DFT results

K on Si(001) | r²SCAN | interface energy 0.140 J/m^2
indium phosphide (001)/hafnium monosilicide interface | r²SCAN | interface energy 0.453 J/m^2